formula  system  theory  remark  result
Si(110):H (1 H per top Si) + 0.8 HCl/nm²  recoil ejection of SiH2 from the surface, entire SiH<sub>2</sub> fragment knocked perpendicularly away from the surface, initially held by 2 Si–Si bonds with its Si atom 1.36 Å lower than the highest atom, lateral cell area 1.25 nm², 0 K  r2SCAN+rVV10 on r2SCAN geometries  the same calculation in r2SCAN missed its lab check on differences between elements' cohesive energies  neutral SiH<sub>2</sub> removal energy at frozen geometry 5.47 eV
m-HfO<sub>2</sub>(-111) bearing 2.3 nm⁻² terminal and 2.3 nm⁻² bridging OH, then with F substituted for OH at 3.1 nm⁻²  recoil ejection of HfF2 from the surface, outward kick normal to the surface on all of HfF<sub>2</sub> including shared ligands, 5 Hf-O and 1 F-Hf bonds to the surface, Hf 1.85 Å below the highest atom, A = 1.31 nm², T = 0 K  HSE06 on r2SCAN geometries  not checked against measurements  neutral HfF<sub>2</sub> removal energy at frozen geometry 17.98 eV